First-principles data

monoclinic V16Ni4CdCu3O48 (C2, monoclinic) by HSE → atomic volume 13.4 Å3/atom
rhombohedral Cu3IrMg2 (R-3m, rhombohedral), (20-25)-oriented surface by r²SCAN → surface energy γ 1.61 J m⁻²
pyrochlore Y2Ge2O7 (Fd-3m) by r²SCAN → theoretical bandgap energy 4.10 eV
orthorhombic Al9Ni2Y3 (Immm, orthorhombic), (001)-oriented surface, no spin by r²SCAN → work function Φ 3.52 eV
AgHg2BSe4 (Pmn21) by r2SCAN+rVV10 → ΔEf -0.18 eV atom⁻¹
hexagonal SnNi2 (P63/mmc, hexagonal), (11-24)-oriented surface, no spin by r²SCAN → work function Φ 4.50 eV
orthorhombic NbCaO3, (101)-oriented surface by the study of a molecule's splitting in DFT (r2SCAN, on a path from the gas that only a learned potential relaxed) (remark: on (101)) → r2SCAN H2(g) dissociative chemisorption barrier 0 eV
monoclinic IrN2 (P21/c, monoclinic), hydrogen interstitial (H(i)) by r2SCAN, against HSE06's band edges → formation energy of interstitial H⁺ with the Fermi level at the valence band maximum 1.76 eV